First-principles data

tetragonal Pt9Mn2Mg (P4/mmm) / SOGGA / density of states within about 0.4 eV of the Fermi energy 0.772 states/eV per atom / degree of spin polarisation around EF 22.37 % / largest local magnetic moment (spin contribution) 3.613 μB
orthorhombic dicobalt nitride (Pbcn) / DFT (PBEsol) / density of states within about 0.4 eV of the Fermi energy 0.992 states/eV per atom
monoclinic AgS (C2/c) / r²SCAN+rVV10 / density of states within about 0.4 eV of the Fermi energy 0.388 states/eV per atom
TaNb3N4 (C2/c) / SCAN / density of states within about 0.4 eV of the Fermi energy 0.193 states/eV per atom
orthorhombic Ir2Y7Te2 (Imm2), +0.5% biaxial strain in the (010) plane / DFT (PBEsol) / density of states within about 0.4 eV of the Fermi energy 0.813 states/eV per atom / strain energy per atom 0.392 meV per atom / mean in-plane normal stress in the tension-positive convention 0.578 GPa
monoclinic Al4CuPtCaSr (C2), Amm2 order / DFT (PBEsol) / density of states within about 0.4 eV of the Fermi energy 0.435 states/eV per atom
PuPd2Si2 (I4/mmm), +2.4% biaxial strain in the (110) plane / DFT (LDA) / density of states within about 0.4 eV of the Fermi energy 1.662 states/eV per atom / largest local magnetic moment (spin contribution) 4.991 μB
Ta8Nb2Pd (C2/m) / DFT (PBEsol) / density of states within about 0.4 eV of the Fermi energy 0.952 states/eV per atom